First-principles data

RhSi (Pnma), Ca on Rh's site by optB86b-vdW on r²SCAN geometries (remark: not checked against measurements) => solution energy (against bulk Ca and bulk Rh) 3.08 eV